Computed values

rev-vdW-DF2 predicts that the reaction Co(CH2CHCH2)* → Co* + CH2CHCH2* on Co/Si-terminated CoSi(100) precovered with 8.5 SiCl per nm² (1.17 nm² cell) (remark: this method missed its lab check on clean surfaces' barriers; the layer rearranges into a higher form than its reference, and a lower one may exist; the program warned about an electronic state; an adsorbed state may be short-lived; the search may have missed a lower arrangement of the layer; a lower path may have been missed; no saddle, and the path may rise further) has a ΔE from the separately adsorbed products to the top of the proposed path of 0.39 eV. a collision-limit estimate on r²SCAN-D4//PBE0-D3(BJ) predicts that the gas-phase reaction BMe3(PMe3) → BMe3 + PMe3 (remark: not checked against measurements; at the collision or kT/h limit) has a maximum possible log10 k∞ at 400 °C, k∞ in s⁻¹ of 13.1. r²SCAN+rVV10 gives one CO2 molecule in phosphosilicate glass with one P to eight Si (modelled as Si32P4O74) (at one cell's bottleneck, in a ring of 10 Si and 10 O atoms, centred 2.09 Å from the nearest atom of the undisturbed glass, closest contact C to O 2.52 Å) (remark: not checked against measurements; the glass is a bond-switching model) an ETS − E_gas for permeation (TS: highest point of the easiest path through the glass, gas: free-gas reference state) of 0.64 eV, an activation energy for diffusion, from the most stable site to the top of the easiest path through the glass of 1.19 eV and a ΔE_ZPE for the barrier to permeation of 0.05 eV. HSE06 on r²SCAN geometries gives an O atom (bonded to 1 In and 3 Zn; to 3 Zn without the defect; 2.53 Å from the defect) at interstitial H (charge -1; as H on metal; nearest metals Zn at 1.6 Å, Zn at 1.9 Å, Zn at 2.6 Å, Zn at 2.8 Å and Zn at 2.9 Å) in amorphous In-Ga-Zn oxide (In:Ga:Zn = 1:1:4) (remark: such values missed their lab check; a learned potential made the glass; usually not the lowest form at this charge; includes a lasting rearrangement of the glass) a nuclear quadrupole coupling constant C_Q of ¹⁷O of -3.12 MHz. ωB97M-V/C-PCM//B3LYP-D4 gives the aqueous reaction H2O + H16O2Si10 (SMILES O[Si]1(O)[SiH]2[SiH2][SiH]3[SiH2][SiH]([SiH2]2)[SiH2][SiH]1[SiH2]3) → H18O3Si10 (SMILES O[Si](O)(O)[SiH]1[SiH2][SiH]2[SiH2][SiH2][SiH2][SiH]([SiH2]2)[SiH2]1) (non-ionized species at 1 mol·L⁻¹ in pure water, solvent not modeled explicitly) (remark: checked against only a few measurements) a G(products) − G(reactants) at 25 °C of -79.3 kJ mol⁻¹. one-shot HSE06 on r²SCAN+rVV10 orbitals and geometries predicts that a free-standing (110) slab of tetragonal (P42/nmc) ZrO₂ with 6 cation layers (hkl in the 3.6 × 3.6 × 5.2 Å cell setting, NH-for-O substitution at 2 per 26 Å² on each face) (remark: this method missed its lab check; it may have no barrier to the lower form; sensitive to the arrangement of H; only metastable; the k-mesh can miss a band edge) has an IE from the bulk valence band edge (two-face mean) of 6.91 eV. detailed balance with unit sticking on rev-vdW-DF2 predicts that the AlF₃ adsorbate on the Al/Co-terminated CoAl(110) facet (remark: this method missed its lab check on binding energies) has a log10 of the thermal desorption rate constant k_des in s⁻¹ at 200 °C of -2.3, a log10 of the thermal desorption rate constant k_des in s⁻¹ at 300 °C of 1.0 and a log10 of the thermal desorption rate constant k_des in s⁻¹ at 400 °C of 3.3. GGA-PBEsol gives t-ZrO₂:Sr (P42/nmc) with 3.12% Sr on the cation sublattice and 1.56% charge-compensating V_O on the O sublattice (polar-phase (111) in-plane lattice, ε∥ = -1%, this phase in its lowest-energy epitaxial orientation, single quasirandom Zr₃₁SrO₆₃ supercell) (remark: the same calculation in r2SCAN+rVV10 missed its lab check) a total energy relative to the ferroelectric orthorhombic (Pca2_1) film of 10.7 meV per formula unit. HSE06-D3(BJ)//r²SCAN+rVV10 gives the reaction [C2H3O2]* + HfCpCl3 → Cl* + [C2H3O2]Hf(C5H5)Cl2 (HfCpCl3 = trichloro(cyclopentadienyl)hafnium) at a full inhibitor layer of acetic acid (bound by AcOH + NH2* → C2H3O2* + NH3; 4.3 per nm²) on amorphous Si₃N₄ film surface with NH₂ and NH site densities of 4.3 and 4.3 nm⁻², respectively (simulation cell cross-section 1.16 nm²) (remark: not checked against measurements; from a constrained structure, not a true saddle; its edge-sharing tetrahedra may be unusually reactive; one patch of a glass that a learned potential made; the slab has a lower form; the true top may be higher) a transition-state energy relative to the separated reactants of 0.34 eV and a surface reaction barrier starting from the adsorbed state of 1.37 eV. TASK on r²SCAN geometries predicts that Br-doped SnO₂ (P42/mnm, 3.12% of O sites substituted, 1.7×10²¹ cm⁻³) (periodic array of neutral dopants, at the undoped r2SCAN lattice, site symmetry m, no spin-orbit coupling) (remark: not checked against measurements; another form is close in energy, and other methods may prefer it) has a number of free electrons per dopant atom of 1. transition-state theory on HSE06-D3(BJ)//r²SCAN+rVV10 predicts that the reaction O-[C3H9Si]* + AlCl3 → O-AlCl2* + [C3H9Si]Cl at a full inhibitor layer of (dimethylamino)trimethylsilane (bound by SiMe3(NMe2) + H* → SiC3H9* + C2H7N; 2.8 per nm²) on amorphous SiO₂ with 4.1×10¹⁴ OH/cm² (lateral cell area 1.45 nm², under 10 Pa of gas) (remark: not checked against measurements; one patch of a glass that a learned potential made; the slab has a lower form; with estimated vibrations) has a kB T² d ln k/dT for the reaction from the adsorbed state at 250 °C of 1.32 eV, a log10 of the forward rate constant from the adsorbed state (s⁻¹) at 250 °C of 0.0, a log10 of the back-reaction rate constant in s⁻¹ at 250 °C of 5.4 and a log10 of the reactive sticking probability at 250 °C of -8.6. RPBE//r²SCAN+rVV10 gives the reaction Zn* + 2 HCl(g) + TMEDA(g) → Zn vacancy holding 2 H + ZnCl2(TMEDA)(g) (TMEDA = tetramethylethylenediamine) at a top Zn atom (originally bonded to 3 O) on clean wurtzite ZnO(101̄0) surface (1.34 nm^2 surface supercell) (remark: not checked against measurements) an overall reaction energy, normalised to the number of atoms removed of -2.63 eV.